Simulation summary

DFT (r2SCAN) run on Ti solute at the Σ13 (431)/[-111] symmetrical tilt grain boundary of fcc Cu, substitutional at a Cu site 3.1 Å from the GB plane, one solute per 0.98 nm² (remark: this method missed its lab check) finished: segregation energy from a substitutional site in bulk Cu (negative if bound) = -0.24 eV